compound & space group & system & functional & remark & surface energy per unit area [J m⁻²] \\
\hline
Fe6CoPt2Ni & P4mm & (110) surface, 3.8 Å film & HSEsol & doubtful: it includes the strain energy of another functional's geometry & 2.3 \\
Zr$_{4}$N & #64 & (1 1 0) facet, 5.6 Å film & MS-B86bl & doubtful: it includes the strain energy of another functional's geometry & 2.1 \\
CuRuMo$_{2}$ & #99 & (1 1 0) facet, 4.5 Å film & HISS & doubtful: it includes the strain energy of another functional's geometry & 2.2 \\
VB & #141 & (1 1 0) facet, 6.3 Å film & MACE-MPA-0 (machine-learned potential) & - & 3.4 \\
CuHfSiAs & #129 & (1 0 0) facet, 7.2 Å film & r2SCAN+SOC & - & 1.8 \\
MgAg2TiS4 & I-4 & (100) surface, 8.5 Å film & DFT-r2SCAN & - & 0.6 \\
Mo$_{6}$Ti & #69 & (0 0 1) facet, 15.4 Å film & PET-OMat-S (machine-learned potential) & - & 2.8 \\
CoGe2 & C2/m & (100) surface, 14.4 Å film & DFT-HSE06 & doubtful: it includes the strain energy of another functional's geometry & 1.2 \\
Cr4InAlC2 & P-6m2 & (11-20) surface, 4.3 Å film & DFT-r2SCAN & doubtful: it includes the strain energy of another functional's geometry & 2.1 \\
Ga$_{3}$Cs$_{2}$ & #139 & (1 0 1) facet, 5.8 Å film & r2SCAN+SOC & doubtful: it includes the strain energy of another functional's geometry & 0.2 \\
PtBa$_{2}$As$_{2}$ & #12 & (0 1 0) facet, 6.4 Å film & vdW-DF3-opt1 & doubtful: it includes the strain energy of another functional's geometry & 0.9 \\
AlGaInAs$_{3}$ & #156 & (11$\bar{2}$0) facet, 6.2 Å film & PBEsol+D3(BJ) & doubtful: it includes the strain energy of another functional's geometry & 1.0 \\
GaB$_{2}$P$_{2}$Sb & #156 & (11$\bar{2}$0) facet, 7.2 Å film & PET-MAD-S 1.6 (machine-learned potential) & - & 0.9 \\
Ga$_{2}$Pd$_{2}$YBa & #164 & (11$\bar{2}$0) facet, 9.0 Å film & DFT-HSE06 & doubtful: it includes the strain energy of another functional's geometry & 0.9 \\
Ga$_{2}$Ti$_{3}$N & #213 & (0 0 1) facet, 10.2 Å film & DFT-PBEsol & - & 2.3 \\
KLaNb2O6 & I-42m & (100) surface, 11.3 Å film & MACE-MPA-0 (machine-learned potential) & - & 0.7 \\
CuPd$_{7}$P$_{2}$ & #139 & (1 0 0) facet, 5.8 Å film & DFT-PBEsol & - & 1.4 \\
Sc$_{3}$Y$_{4}$ & #139 & (1 0 1) facet, 6.8 Å film & PET-OMat-S (machine-learned potential) & - & 0.9 \\
La2OSe2 & Cmc21 & (100) surface, 4.2 Å film & DFT (LDA) & doubtful: it includes the strain energy of another functional's geometry & 0.7 \\
CuY$_{2}$Te & #63 & (0 1 0) facet, 11.2 Å film & r2SCAN+SOC & doubtful: it includes the strain energy of another functional's geometry & 0.3 \\
NbSiC$_{2}$ & #31 & (1 0 0) facet, 7.9 Å film & DFT-r2SCAN & - & 1.9 \\
Ti$_{5}$Sb$_{3}$ & #140 & (1 0 1) facet, 7.2 Å film & DFT (LDA) & doubtful: it includes the strain energy of another functional's geometry & 1.3 \\
Ni$_{3}$PtCr & #12 & (1 0 0) facet, 12.7 Å film & r2SCAN+rVV10 & - & 2.6 \\
Fe$_{2}$ThSi$_{2}$ & #139 & (1 0 0) facet, 8.0 Å film & MACE-MPA-0 (machine-learned potential) & - & 1.8 \\